Computed values

- non-crystalline In-Zn oxide of metal composition In:Zn = 5:1, In atom (bonded to 5 O; 3.71 Å from the defect) at an O vacancy holding one H (charge +1; as H on metal; the missing O was bonded to 3 In and 1 Zn; nearest metals In at 2.1 Å, In at 2.2 Å, In at 2.6 Å, Zn at 3.3 Å and In at 3.4 Å): HSE06 on r²SCAN geometries (remark: such values missed their lab check, which had only other elements; a learned potential made the glass; the sign means little, as η is near 1) quadrupole coupling constant C_Q of ¹¹⁵In 124 MHz
- amorphous In-Ga oxide (In:Ga = 1:1), In atom (bonded to 4 O; 3.26 Å from the defect) at an O vacancy with one H 2.6 Å away (charge -1; as H on metal; the missing O was bonded to 2 In and 1 Ga; the metals nearest to the vacant site are Ga at 1.6 Å, In at 1.9 Å, In at 2.0 Å, Ga at 3.6 Å and In at 3.7 Å): r²SCAN (remark: such values missed their lab check, which had only other elements; a learned potential made the glass; metals trap two of the electrons, and in HSE06 such forms are almost never as stable as charge +1) quadrupole coupling constant C_Q of ¹¹⁵In -340 MHz, quadrupolar asymmetry parameter ηQ 0.70
- non-crystalline In-Ga oxide of metal composition In:Ga = 3:1, In atom (bonded to 4 O and 1 H; to 5 O without the defect; 1.97 Å from the defect) at an O vacancy holding one H (charge -1; as H on metal; the missing O was bonded to 3 In and 1 Ga; nearest metals In at 2.1 Å, In at 2.2 Å, Ga at 2.5 Å, In at 2.7 Å and In at 3.6 Å): LAK on r²SCAN geometries (remark: such values missed their lab check, which had only other elements; a learned potential made the glass; it may ionize in a larger cell; metals trap two of the electrons, and in HSE06 such forms are almost never as stable as charge +1) quadrupole coupling constant C_Q of ¹¹⁵In 249 MHz
- non-crystalline In-Ga oxide of metal composition In:Ga = 2:1, In atom (bonded to 5 O; 2.54 Å from the defect) at interstitial H (charge -1; as a hydroxyl; nearest metals Ga at 2.4 Å, In at 2.5 Å, In at 2.7 Å, In at 2.7 Å and In at 2.8 Å): LAK on r²SCAN geometries (remark: such values missed their lab check, which had only other elements; a learned potential made the glass; metals trap two of the electrons, and in HSE06 such forms are almost never as stable as charge +1) quadrupole coupling constant C_Q of ¹¹⁵In -145 MHz
- amorphous In-Ga oxide (In:Ga = 1:2), In atom (with a share of the trapped electrons; neighbours O at 2.12, 2.14, 2.14, 2.15 and 2.40 Å; nearest metal Ga at 2.68 Å; 2.22 Å from the defect) at an O vacancy (charge 0; the missing O was bonded to 1 In and 2 Ga; nearest metals Ga at 1.2 Å, In at 2.2 Å, Ga at 2.6 Å, Ga at 2.8 Å and Ga at 3.5 Å): HSE06 on r²SCAN geometries (remark: such values missed their lab check, which had only other elements; a learned potential made the glass) quadrupole coupling constant C_Q of ¹¹⁵In 203 MHz, quadrupolar asymmetry parameter ηQ 0.47
- non-crystalline In-Zn oxide of metal composition In:Zn = 2:1, In atom (bonded to 5 O at 2.08 to 2.25 Å), melt-quench model no. 6, without defects: r²SCAN (remark: such values missed their lab check, which had only other elements; a learned potential made the glass; the sign means little, as η is near 1) quadrupole coupling constant C_Q of ¹¹⁵In 221 MHz, quadrupolar asymmetry parameter ηQ 0.94
- amorphous oxide with a metal composition of In:Ga:Zn = 3:1:1, In atom (bonded to 6 O; 3.97 Å from the defect) at an O vacancy (charge 0; the missing O was bonded to 4 In; nearest metals In at 1.9 Å, In at 2.3 Å, In at 2.6 Å, In at 2.6 Å and In at 2.8 Å): HSE06 on r²SCAN geometries (remark: such values missed their lab check, which had only other elements; a learned potential made the glass; it may ionize in a larger cell) quadrupole coupling constant C_Q of ¹¹⁵In -187 MHz
- amorphous oxide with a metal composition of In:Ga:Zn = 4:1:1, In atom (bonded to 5 O; 3.87 Å from the defect) at interstitial H (charge +1; as a hydroxyl; nearest metals Zn at 2.3 Å, Ga at 2.5 Å, In at 2.6 Å, In at 3.4 Å and In at 3.4 Å): LAK on r²SCAN geometries (remark: such values missed their lab check, which had only other elements; a learned potential made the glass; includes a lasting rearrangement of the glass) quadrupole coupling constant C_Q of ¹¹⁵In 188 MHz